With harmonic transition-state theory on RPBE//rev-vdW-DF2, we obtain for AlH(CH3)2Cl* + Rh(PF3)2* -> Al(CH3)2Cl* + RhH(PF3)2* on Al/Rh-terminated RhAl (110) (remark: the barrier may be far too high, as the path may not begin at the reactant's lowest pose; only an estimate, as no saddle converged) a log10 of the backward rate constant in s⁻¹ (300 °C, per site at unit coverages) of -1.9.